Task: estimate the r2SCAN result for Pt6Nb2TaMg3 [Cmmm].
Answer: density of states within about 0.4 eV of the Fermi level 0.384 states/eV per atom, highest zone-centre vibration of the computed cell 323.9 cm⁻¹ and energy of mixing from MgTaPt2 and MgNbPt2 in the P4/mmm structure -1.511 meV/atom

Task: estimate the PET-OMat-S (machine-learned potential) result for LiBeAs [P63/mmc].
Answer: lowest optical phonon at the zone centre (negative if imaginary) -135.7 cm⁻¹